[AM05] Ba10As5ClBr4 [#166] (remark: doubtful): harmonic average of the effective mass of holes over crystal directions = 1.560 m_0
[PBE] ZnTiWO6 [Cm], +2% uniaxial strain along [100], other dimensions held (remark: doubtful): harmonic average of the effective mass of holes over crystal directions = 1.964 m_0
[r²SCAN] Mg2Cd2ZnHgTe6 [#5], (100) biaxial strain, ε = +0.5%: harmonic average of the effective mass of holes over crystal directions = 0.260 m_0, strain energy per atom = 0.218 meV/atom, mean in-plane normal stress in the tension-positive convention = 0.208 GPa
[PBEsol] TiHf2SiO8 [Pm]: harmonic average of the effective mass of holes over crystal directions = 1.833 m_0
[PBEsol] germanium selenide, freestanding sheet, strained +1.5% along both in-plane axes: harmonic average of the effective mass of holes over crystal directions = 0.297 m_0
[r²SCAN+rVV10] GePS3 [#7]: harmonic average of the effective mass of holes over crystal directions = 1.373 m_0
[PBEsol] TaNbO5 [#6], +2% uniaxial strain parallel to [100] (remark: doubtful): harmonic average of the effective mass of holes over crystal directions = 2.044 m_0
[RPBE] fluorite hafnium oxide: harmonic average of the effective mass of holes over crystal directions = 0.718 m_0
[PBE] cesium silver bismuth chloride double perovskite, -3.6% (111) biaxial strain, out-of-plane dimension fixed: harmonic average of the effective mass of holes over crystal directions = 0.406 m_0, strain energy per atom = 16.52 meV/atom, mean in-plane normal stress in the tension-positive convention = -2.331 GPa
[rSCAN] cubic barium titanate (remark: doubtful): harmonic average of the effective mass of holes over crystal directions = 1.177 m_0
[RPBE] Li6SbBi [R-3m], +1% biaxial strain in the (0001) plane: harmonic average of the effective mass of holes over crystal directions = 0.218 m_0
[r²SCAN+rVV10] Sn2BiTaO6 [#25] (remark: doubtful): harmonic average of the effective mass of holes over crystal directions = 0.767 m_0